First-principles data

Mg3Cd2O5 (space group I4/mmm) | HSE06 hybrid DFT | calculated E_gap: 2.24 eV
Hf4AgSnN2 (space group No. 187) | DFT-LDA (remark: doubtful: it includes the strain energy of another functional's geometry) | ΔHf: -1.18 eV per atom
SnPbAuI7 (space group No. 1) | r2SCAN meta-GGA (remark: doubtful) | direction-averaged optical dielectric constant: 7.140 | long-wavelength index of refraction (isotropic average): 2.672
ZrNb4 (space group No. 12) | r2SCAN meta-GGA | average nearest-neighbor distance at the 14-coordinate Zr site: 3.120 Å
W2SnP (space group No. 99) | GGA-PBEsol | cell volume per atom: 16.3 Å³ per atom
MgAg2GeO4 (space group No. 82) | TASK (remark: doubtful) | hole conductivity effective mass (directional harmonic mean): 2.840 m_0
SrMgZnAl2 (space group No. 119), on the lattice of SrMgZnGa2 | HISS | electronic DOS in a window of about ±0.2 eV centered on the Fermi energy: 0.351 states/eV per atom
Ca2AuBi (space group No. 225), -2.25% biaxial strain in the (001) plane | SOGGA | cell volume per atom: 25.2 Å³ per atom
Mg2Cd3S4Se (space group No. 44), +1.5% biaxial strain in the (001) plane, other dimensions held | mBJ | calculated smallest direct gap: 2.896 eV
ZrNi6Al (space group No. 123) | MACE-MPA-0 (machine-learned potential) | lowest optical-branch frequency at the BZ center (negative for an imaginary mode): 126.7 cm^-1
TiS2 (space group P63mc), +2.4% biaxial strain in the (0001) plane, other dimensions held | r²SCAN+D3(BJ) (remark: without LO-TO splitting) | highest Γ-point phonon frequency: 379 cm^-1
LiH2N (space group No. 113) | HSE06+D3(BJ) | calculated E_gap: 5.33 eV
NbV2B6 (space group No. 191) | r2SCAN meta-GGA | cell volume per atom: 8.3 Å³ per atom
Rb2ZrCl4Br2 (space group No. 87) | GGA-PBEsol (remark: doubtful) | hole conductivity effective mass (directional harmonic mean): 1.998 m_0
Sc2RuMg2 (space group I4/mmm) | r²SCAN+SOC | calculated E_gap: 0.00 eV
Sr5N2S2 (space group C2/m) | HSE06 hybrid DFT | hole conductivity effective mass (directional harmonic mean): 2.154 m_0 | G_VRH: 26.56 GPa | Hill Young's modulus EH: 68.12 GPa | ν_VRH: 0.282 | polycrystalline P-wave velocity: 4.737 km s⁻¹ | polycrystalline transverse sound velocity: 2.609 km s⁻¹
Sc2Co5NiB4 (space group No. 65) | RPA@r²SCAN (remark: doubtful: the cell and its end members may not have kept one structure) | energy of mixing ΔE_mix (reference states: ScCo3B2 and ScNi3B2, both in space group P6/mmm): -9.153 meV atom⁻¹
LiAgSO4 (space group I-4) | HSE06 hybrid DFT | cell volume per atom: 14.1 Å³ per atom
InGaBP3 (space group P3m1) | AM05 | calculated smallest direct gap: 0.187 eV
AgAu2TeSe3I (space group No. 8) | AK13 (remark: doubtful) | hole conductivity effective mass (directional harmonic mean): 1.109 m_0
PbSiGe2 (space group No. 25) | LAK | electronic DOS in a window of about ±0.2 eV centered on the Fermi energy: 0.048 states/eV per atom
La3H2FCl6 (space group No. 8) | BLYP+D3 | ΔHf: -2.48 eV per atom
BaPbNb2O6 (space group No. 225), at 7.5 GPa | r2SCAN meta-GGA | electronic DOS in a window of about ±0.2 eV centered on the Fermi energy: 0.299 states/eV per atom
MgTiRhGa (space group No. 216) | HSE06 hybrid DFT | calculated smallest direct gap: 1.858 eV | hole conductivity effective mass (directional harmonic mean): 0.774 m_0